First-principles data

According to DFT-PBEsol, CaGaGeH (space group P3m1, #156) (+2% (0001) biaxial strain) has a lowest optical phonon at the zone centre (negative if imaginary) of 138.6 cm⁻¹.
According to GW (G0W0 from LDA), HfSSe (space group P2/m, #10) (+2.25% (100) biaxial strain, out-of-plane dimension fixed) has a calculated band gap of 1.21 eV.
According to rigid-ion Morse (force field), BaSrTiSnO<sub>6</sub> (space group Pmmm, #47) (at p = 2.5 GPa) has a volume of 12.9 Å³/atom.
At the SCAN level, K<sub>6</sub>MnTe<sub>4</sub> (space group P6<sub>3</sub>mc, #186) (ferromagnetic (0001) sheets with alternating magnetization) shows a calculated band gap of 1.93 eV.
According to DFT-PBE, A15 trichromium silicide ([110]–[001] shear strain: +4.5%) has a density of states within about 0.2 eV of the Fermi level of 0.688 states/eV per atom.
According to DFT-r2SCAN, Cd3Al5 (space group P2/m) has a density of states within about 0.2 eV of the Fermi level of 0.339 states/eV per atom.
According to PET-OMAD-S (machine-learned potential), Ba<sub>2</sub>LaNbO<sub>6</sub> (space group C2/m, #12) (-3.6% (001) biaxial strain) (remark: without LO-TO splitting) has a top optical phonon of 740 cm-1.
At the DFT-PBE level, CSi5 (space group Cmc21) shows a density of 2.339 g/cm³, a mean distance to the nearest neighbour of 2.086 Å, a lattice constant a of 3.532 Å, a lattice constant b of 10.07 Å, a lattice constant c of 12.17 Å and a mean distance from the C site to its 4 nearest neighbours of 2.005 Å.